Calculations on C17H16OS (P-1) with r2SCAN+rVV10 yield a pressure derivative of the band gap of -58.5 meV/GPa, a theoretical volume deformation potential of the band gap aV of 0.68 eV, a theoretical dE_g^dir/d ln V of 0.78 eV and a bulk modulus under hydrostatic loading of 11.6 GPa. Calculations on K2Co(SO4)2·6H2O (P21/c) with r2SCAN+U yield a pressure derivative of the band gap of -19.6 meV/GPa, a theoretical volume deformation potential of the band gap aV of 0.55 eV, a theoretical dE_g^dir/d ln V of 0.53 eV, a d ln μ/d ln V of the magnetic moment μ of -0.01 and a bulk modulus under hydrostatic loading of 27.8 GPa.